Simulation summary

compound; case; method; remark; ¹⁷O C_Q [MHz]; quadrupolar asymmetry
amorphous In-Ga-Zn oxide (In:Ga:Zn = 1:2:1); "O atom (bonded to 1 In, 1 Ga and 1 Zn; 2.81 Å from the defect) at an O vacancy holding one H (charge +1; as H on metal; the missing O was bonded to 2 Ga and 1 Zn; nearest metals Ga at 1.6 Å, Zn at 2.6 Å, Ga at 2.7 Å, Ga at 2.9 Å and Ga at 3.1 Å)"; r2SCAN; "such values missed their lab check; a learned potential made the glass"; 5.01; 0.18